Computed values

## N<sub>2</sub>H<sub>4</sub>* dissociation to NH<sub>2</sub>NH* + H* on Cl/Mo(110) with 8.9 Cl atoms/nm², supercell area of 1.12 nm²
RPBE//rev-vdW-DF2 results
remark: the barrier may be too high, as the path starts above the reactants' lowest state; the layer rearranges into a higher form than its reference, and a lower one may exist
transition-state energy relative to the gas-phase reactant: 1.98 eV
transition-state energy relative to that on the clean surface, both referenced to the gas phase: 2.20 eV